HSE06 run on hcp Ni, shear strain of +1.5% between the [1-100] and [11-20] directions (remark: doubtful: the cell isn't fully relaxed) finished: magnetic moment = 0.94 μB/atom; vs experimental value: unstrained Ni (fcc, Fm-3m): saturation moment per atom 0.61 μB (298 K)